Within rev-vdW-DF2, HCHO(a) → HCO(a) + H(a) on the Cu(111) facet is found to have a C-H distance in the transition state (breaking bond) of 1.57 Å, a magnitude of the transition state's imaginary frequency (rigid slab) of 913 cm-1, a net Bader charge on the adsorbate in the transition state of -0.43 e and a zero-point correction to the forward barrier of -0.17 eV. interstitial C at the coincidence interface of Si-terminated CoSi2(111) with β-Si3N4(0001) (one solute atom per 0.49 nm², matched at 4:1 surface cells, rotated by 0°, Si3N4 strained by -1.2% and -1.2%) was studied in DFT (PBEsol) (remark: the same calculation in r2SCAN missed its lab check; an idealized interface, with no sites tried inside the Si3N4; the fracture surfaces are metastable), where its Rice-Wang change in the work of separation per solute atom (negative if embrittling) (solute on the CoSi2 fracture surface) equals 0.22 eV. A Cl atom (bonded to 3 Mo of the surface) of the adsorbed product of the step HfCl4 → HfCl3* + Cl* on Mo(110), with half a layer of O in threefold hollows (2×1) (coverage 0.89 per nm²) was studied in r2SCAN ΔSCF on r2SCAN+rVV10 geometries (remark: not checked against measurements; the product may have lower forms), where its core-level Cl 2p3/2 binding-energy shift (relative to Cl bonded to Hf in gaseous HfCl4, after adding the adsorbate-free surface's work function) equals -2.09 eV, its initial-state part of the Cl 2p3/2 shift (relative to Cl bonded to Hf in gaseous HfCl4, after adding the adsorbate-free surface's work function) equals 0.78 eV and its final-state (screening) part of the Cl 2p3/2 shift (relative to Cl bonded to Hf in gaseous HfCl4, after adding the adsorbate-free surface's work function) equals -2.87 eV. Within RPBE, Mg substituting for Si at the (011) twin boundary in C54 TiSi2 (0.88 solute atoms per nm², with a the shortest axis and c the longest) (remark: not checked against measurements; the solute's site lies off the boundary plane) is found to have a segregation energy from the same sort of site in bulk TiSi2 (negative if bound) (most stable site) of 0.01 eV.